amorphous InGaZnO4 of low density (5.24 g/cm³), Zn atom (bonded to 4 O; 3.89 Å from the defect) at interstitial H (charge -1; as a hydroxyl; nearest metals Zn at 2.5 Å, Ga at 2.7 Å, In at 2.9 Å, Ga at 3.3 Å and Ga at 3.6 Å) | HSE06 on r2SCAN geometries (remark: such values missed their lab check; a learned potential made the glass; metals trap two of the electrons, and in HSE06 such forms are almost never as stable as charge +1; includes a lasting rearrangement of the glass) | QCC C_Q for Zn-67 -21.6 MHz